Q: What does r2SCAN give for H interstitial in an amorphous In-Zn mixed oxide (In:Zn = 1:2 by moles of metal) (q = +1, O–H group with O–Zn = 2.02 Å, O–In = 2.15, 2.26 Å, H···O = 1.65 Å to the next O) (remark: a learned potential made the glass; this method's wavenumbers just missed their lab check)?
A: The harmonic ν(O-H) is 2959 cm^-1, the O–H bond length is 1.003 angstrom and the QTAIM charge of H is 0.61 e.

Q: What does r²SCAN with semicore states give for a Ga atom (bonded to 5 O at 1.87 to 2.00 Å) (the lower in coupling of 2 such) in amorphous In-Ga-Zn-O (In:Ga:Zn = 1:3:2) (melt-quench model no. 7, without defects) (remark: such values missed their lab check; a learned potential made the glass)?
A: The C_Q(⁷¹Ga) is -21.9 MHz.